| Formula | Symmetry | System | Method | Remark | Result |
|---|---|---|---|---|---|
| K3BAs2 | C2/c | - | HSE12 | - | computed E_gap 2.2 eV |
| B5Al2Sb7 | I-4m2 | - | PET-OMat-S (machine-learned potential) | without LO-TO splitting | highest optical phonon frequency at Γ 572 cm-1 |
| β-TiIr | Pm-3m | under an applied pressure of 12 GPa | DFT-LDA | doubtful | mean carrier speed at the Fermi energy 3.009 10⁵ m/s |
| Mo2Co3Si4 | Imm2 | - | r2SCAN meta-GGA | - | E_f -0.3 eV/atom |